Formula, Space group, Theory, Remark, N(E) within ~0.2 eV of EF [states/eV per atom]
HgCl, I41/amd, r²SCAN, doubtful, 0.348